DFT results

When hexagonal YPdCu4 (P-6m2, #187) is calculated with DFT-r2SCAN, the interband ε2 (3 eV) is 9.9 and the interband ε2 (5 eV) is 5.5.
We ran DFT-r2SCAN on Li2Sr4Cd3P6 (Cmcm) and found that its volume is 23 Å³ per atom.